## Mn₅Os₂Ga [P-4m2]
r2SCAN with spin-orbit coupling in second variation results
orbital contribution μL to the moment of the most magnetic atom in r²SCAN: 0.048 μB

## TaMnAl [Cmcm]
r2SCAN with spin-orbit coupling in second variation results
orbital contribution μL to the moment of the most magnetic atom in r²SCAN: -0.001 μB

## Mn₇Ir₅ [Pmmm]
r2SCAN with spin-orbit coupling in second variation results
orbital contribution μL to the moment of the most magnetic atom in r²SCAN: 0.047 μB

## Co2B [Pnma]
r2SCAN with spin-orbit coupling in second variation results
orbital contribution μL to the moment of the most magnetic atom in r²SCAN: 0.057 μB

## Mn₂SnBi [Pnma]
r2SCAN with spin-orbit coupling in second variation results
orbital contribution μL to the moment of the most magnetic atom in r²SCAN: 0.033 μB

## hexagonal Fe₃Ge
r2SCAN with spin-orbit coupling in second variation results
orbital contribution μL to the moment of the most magnetic atom in r²SCAN: 0.052 μB

## TaFe₃ [P4/mmm]
r2SCAN with spin-orbit coupling in second variation results
orbital contribution μL to the moment of the most magnetic atom in r²SCAN: 0.060 μB

## CrOsO₄ [P2/c]
r2SCAN with spin-orbit coupling in second variation results
orbital contribution μL to the moment of the most magnetic atom in r²SCAN: -0.026 μB

## Fe₅OsAl₂ [P-4m2]
r2SCAN with spin-orbit coupling in second variation results
orbital contribution μL to the moment of the most magnetic atom in r²SCAN: 0.057 μB

## 4H-BaMnO3 [P63/mmc]
r2SCAN with spin-orbit coupling in second variation results
orbital contribution μL to the moment of the most magnetic atom in r²SCAN: -0.014 μB

## FeNi₃ [I4/mmm]
r2SCAN with spin-orbit coupling in second variation results
orbital contribution μL to the moment of the most magnetic atom in r²SCAN: 0.047 μB